Al<sub>5</sub>TiY<sub>4</sub> (space group P4/mmm) by PBEsol → electronic density of states near the Fermi level (within about 0.2 eV) 0.477 states/eV per atom, degree of spin polarisation around E<sub>F</sub> -16.97 %, Hill-averaged shear modulus G<sub>H</sub> 35.58 GPa, modulus of elasticity (Hill average) 91.82 GPa, elastic stiffness coefficient c<sub>11</sub> 89.56 GPa, elastic stiffness coefficient c<sub>12</sub> 65.50 GPa